First-principles data

r²SCAN-D4//ωB97X-D3(BJ) run on gas-phase reaction MoOF4 + Si(NH2)3 → MoF4 + Si(O)(NH2)3, second reactant: a molecular model of a K centre, which is a threefold Si with an unpaired electron; surface modeled: silicon nitride (remark: not checked against measurements; the pair has a much lower bound form, so the molecule may stay on the site instead) finished: H(products) − H(reactants) at 298 K = 113.7 kJ/mol
r2SCAN run on reduced-density amorphous InGaZnO₄ (ρ = 5.53 g cm⁻³), O atom (bonded to 1 Ga and 2 Zn; to 1 Ga and 3 Zn without the defect; 3.59 Å from the defect) at interstitial H (charge -1; as H on metal; nearest metals Zn at 1.6 Å, Zn at 1.7 Å, In at 2.3 Å, Ga at 3.3 Å and Zn at 3.5 Å) (remark: not checked against measurements; a learned potential made the glass; usually not the lowest form at this charge; without the cell's charged background, about 0.2 eV higher per unit of positive charge; with the core hole its sign may differ) finished: O 1s XPS binding energy shift (initial-state approximation) referenced to the mean of all O sites in the defect-free film = -0.81 eV, initial-state ΔBE(O 1s) vs. the same atom without the defect = -0.34 eV
rev-vdW-DF2//r²SCAN+rVV10 run on amorphous HfO₂ with 6.7 OH per 100 Å² of surface, reaction O-H* + Hf(MeCp)2Me(OMe) → O-Hf(MeCp)2(OMe)* + CH4 (Hf(MeCp)2Me(OMe) = methoxo(methyl)bis(methylcyclopentadienyl)hafnium) at a full inhibitor layer of (dimethylamino)trimethylsilane (bound by SiMe3(NMe2) + H* → SiC3H9* + C2H7N; 2.5 per nm²), less one molecule per cell,, A = 1.19 nm² per cell (remark: not checked against measurements; a spectator ligand has slipped on or left its metal; an unconfirmed saddle; one patch of a glass that a learned potential made) finished: apparent activation energy relative to the separated reactants = 0.65 eV, E_TS − E_IS, with the adsorbed state as initial state (IS) = 1.60 eV, inhibitor-induced shift in transition-state energy (inhibited minus uninhibited surface, each at its best site) = 1.05 eV
rev-vdW-DF2 run on AlI adsorbed on Al-terminated γ-TiAl(110) (remark: this method missed its lab check) finished: chemisorption or physisorption energy (negative if bound) = -2.47 eV, formation energy E_f with respect to solid aluminum and gaseous HI and H₂ = -1.97 eV
r²SCAN-D4//ωB97X-D3(BJ) run on the reactant complex of the gas-phase ligand exchange TaF5 + Al(CH3)2Cl → TaClF4 + Al(CH3)2F, singlet (remark: not checked against measurements) finished: H(298 K) − ΣH(free reactants, 298 K) = -99.0 kJ/mol
PBE0-D3(BJ)//ωB97X-D3(BJ) run on electron-attachment-induced OH loss from gas-phase ZnH(OH) giving ZnH⁻ (remark: not checked against measurements) finished: E_th (thermochemical, 0 K) = 3.42 eV
LDA run on charge-compensated Al/Si co-doped polar orthorhombic ZrO₂ (Pca2_1) with Al on 6.25% and Si on 3.12% of cation sites and vacancies on 1.56% of O sites, at zero stress, single quasirandom Zr₂₉Al₂SiO₆₃ supercell without domain walls, tensor axes: 1 long axis, 3 along P (P = 0 in fluorite) (remark: not checked against measurements; the polar phase is strongly distorted) finished: piezoelectric strain constant d33 = -3.8 pm/V, piezoelectric strain constant d31 = 1.6 pm/V, piezoelectric strain constant d32 = -6.0 pm/V, piezoelectric strain constant d15 = -7.4 pm/V, piezoelectric strain constant d24 = 15.9 pm/V, effective piezoelectric coefficient d33,f of a clamped film along c = -5.47 pm/V
ωB97X-D3(BJ) run on gaseous Ni(allyl)⁺, singlet, cation of: (allyl)nickel finished: energy of zero-point vibrations = 1.937 eV
r²SCAN+rVV10 run on amorphous Al₂O₃ with 7.2 OH per 100 Å² of surface, WCl5 adsorbed on a full inhibitor layer of aniline (bound by aniline + OH* → C6H6N* + H2O; 4.5 per nm²), less one molecule per cell,, A = 1.11 nm² per cell (remark: one patch of a glass that a learned potential made; the slab has a lower form) finished: minimum W(molecule)–C(inhibitor) distance = 2.76 Å, precursor W height above the top non-hydrogen atom of the undisturbed layer = 1.0 Å, adsorbate net charge from Bader analysis = -0.16 e
HISS run on F on O's site in amorphous In-Ga-Zn oxide (In:Ga:Zn = 3:2:1), at an O site originally bonded to Ga at 1.85 Å, Ga at 1.97 Å, In at 2.25 Å, In at 2.63 Å, Fermi level at the conduction band minimum, against ½F2 and ½O2 (remark: a learned potential made the glass; not checked against measurements; one site in one model) finished: E_f (q = +1) = -0.20 eV, E_f (q = -1) = 0.55 eV
r²SCAN molecular dynamics run on C (space group Fd-3m, #227), primary C recoil, coordination 4 C, 184-atom box, 0 K, recoil angle ≈3° to [-1-1-1] and 69° to a PKA-to-neighbor bond vector, impact parameter b = 0.2 Å for C 4.6 Å ahead finished: peak displacement of the struck atom (11.9 eV recoil) = 1.01 Å, peak displacement of the struck atom (14.3 eV recoil) = 1.14 Å, peak displacement of the struck atom (17.2 eV recoil) = 1.29 Å, peak displacement of the struck atom (20.6 eV recoil) = 1.46 Å, peak displacement of the struck atom (24.8 eV recoil) = 1.69 Å, peak displacement of the struck atom (29.7 eV recoil) = 2.12 Å
r²SCAN + T-matrix and Boltzmann transport run on zinc-blende AsB, W on the B site (W_B), q = -1, off-site relaxation to a geometry resembling W_i + neighboring vacancy, w/o free-carrier scattering (remark: this method missed its lab check on dopants that give free carriers; rough, as its electronic state depends on the k-points) finished: concentration of defects at which the phonon thermal conductivity at 300 K falls by 10% = 1.7e+17 per cm³, concentration of defects at which the phonon thermal conductivity at 300 K falls by 50% = 1.7e+18 per cm³
LAK on r²SCAN geometries run on 3C-SiC (F-43m) with Bi on 3.7% of the Si sites (1.8×10²¹ cm⁻³), periodic array of neutral dopants, at the undoped r2SCAN lattice, no spin-orbit coupling (remark: not checked against measurements) finished: ΔE_VBM (doped minus undoped, host cores aligned) = -0.047 eV, remaining spectral weight at the top of the valence band = 95 %, atom-projected weight of Bi at the valence band edge E_V = 2.9 %, CBM energy of the doped crystal relative to the pristine CBM, after alignment at the host cores = -0.103 eV, spectral weight retained by the conduction band edge = 97 %, Bi character of the CBM = 6.0 %
r²SCAN+rVV10 run on clean Mo(110) surface, reaction EtI → I* + C2H5* (EtI = iodoethane), A = 1.12 nm² per cell (remark: this method missed its lab check on barriers; a lower path may exist) finished: E_TS − E_IS, with the adsorbed state as initial state (IS) = 0.09 eV, apparent activation energy relative to the separated reactants = -1.47 eV
r2SCAN run on amorphous Ga-Zn-O with Ga:Zn = 1:2, O atom (bonded to 4 Zn; 3.86 Å from the defect) at interstitial H (charge -1; as a hydroxyl; nearest metals Zn at 2.4 Å, Ga at 2.5 Å, Zn at 2.5 Å, Zn at 2.5 Å and Ga at 3.0 Å) (remark: not checked against measurements; a learned potential made the glass; metals trap two of the electrons, and in HSE06 such forms are almost never as stable as charge +1; without the cell's charged background, about 0.2 eV higher per unit of positive charge; with the core hole its sign may differ) finished: O 1s XPS binding energy shift (initial-state approximation) referenced to the mean of all O sites in the defect-free film = 0.10 eV, initial-state ΔBE(O 1s) vs. the same atom without the defect = -0.01 eV
rev-vdW-DF2 run on sublimation Ti2(C10H15N)2(NMe2)4(s) → Ti2(C10H15N)2(NMe2)4(g) (C10H15N has SMILES [N-2]C12CC3CC(CC(C3)C1)C2), molecular solid, space group: P21/c, formula units per primitive cell: 2 (remark: this method missed its lab check on differences between like compounds; this functional's sublimation energies depend on the pseudopotentials) finished: ΔE_sub (static, no vibrations) = 175.0 kJ/mol, sublimation enthalpy at 298 K from the static energy with a −2RT correction = 170.0 kJ/mol, E(unrelaxed isolated molecule) − E(crystal per molecule) = 181.4 kJ/mol, ΔE_intra (crystal conformation → relaxed gas-phase conformation) = -6.4 kJ/mol